With hybrid DFT (HSE06), we obtain for a hydrogen interstitial in 3C-SiC (3C polytype, charge 0, spin 1/2, about Cs symmetry, nucleus: C with 1 H at 1.08 Å and 3 Si at 1.87 Å, 2.74 Å from the atom with the most spin) (remark: this charge is never the stable one; the cell is far too small for this state) a principal ¹³C hyperfine value (smallest in size) of 39.7 MHz, a principal ¹³C hyperfine value (middle in size) of 39.7 MHz, a principal ¹³C hyperfine value (largest in size) of 43.3 MHz and a core-polarization part of the isotropic ¹³C hyperfine coupling of -0.21 MHz.